gaseous NO3⁺, triplet, in loosely held pieces, cation of: the neutral radical of the nitrato ligand / ωB97X-D3(BJ) / least positive Hirshfeld charge on one O atom 0.06 e / most positive Hirshfeld charge on one O atom 0.22 e / Hirshfeld charge on the N atom 0.50 e / lowest Hirshfeld spin population on one O atom 0.00 / highest Hirshfeld spin population on one O atom 2 / Hirshfeld spin population on the N atom 0.00
amorphous SiO2 with a methylated surface, used as a model of SiOCH, having 2.8 Si-CH3 and 1.4 OH per square nanometer, reaction O-H* + MoOF4 → O-MoF4(OH)*, 1.45 nm² supercell / r²SCAN+rVV10 (remark: this method missed its lab check on barriers; a higher saddle may lie on the way; an unconfirmed saddle; one patch of a glass that a learned potential made; the slab may have a lower form) / activation barrier (from the adsorbed state) 1.47 eV / transition-state energy (relative to the separated reactants) 0.56 eV
N at the coincidence interface of Cu(111) with N-terminated WC-type TaN(0001), one solute atom per 0.66 nm², matched at 4:3 surface cells, rotated by 30°, TaN strained by -0.6% and -0.6% / r²SCAN (remark: not checked against measurements; an idealized interface, with no sites tried inside the TaN) / segregation energy from an interstitial site in bulk Cu (negative if bound) (most stable site) -0.06 eV
gaseous Al(CH2tBu)Cl2⁺, doublet, cation of: dichloro(neopentyl)aluminium / ωB97X-D3(BJ) / zero-point energy 4.126 eV